Simulation summary

When Bi on Hf's site in monoclinic HfO2 (P21/c) (net spin 1 μB at charge 0 and 0 μB at charge -1) is calculated with HSE06 (remark: one charge is never the lowest (negative U)), the ΔQ (0/-1) is 1.42 amu^½ Å and the largest atom displacement on changing charge state, 0/-1 is 0.12 angstrom.